First-principles data

When Y2Sc3Pd2 in #12 is calculated with r²SCAN, the N(E_F) is 0.92 per eV per atom.
We ran r2SCAN shifted to the HSE06 gap on CsAsO3 in #14 and found that its long-wavelength refractive index is 1.64, its optical permittivity ε_opt is 2.69, its refractive index at 589 nm is 1.66, its long-wavelength Δn is 0.031, its Δn at 589 nm is 0.031 and its Abbe number is 50.
We ran r²SCAN on FrLiSO3·2H2O in #8 and found that its d_NN(H–O) is 0.98 Å, its d_NN(S–O) is 1.53 Å, its d_NN(Li–O) is 1.94 Å and its d_NN(Fr–O) is 3.13 Å.
We ran r²SCAN on Ti4Sb in #74 and found that its net magnetic moment μ is 0.21 Bohr magnetons per atom.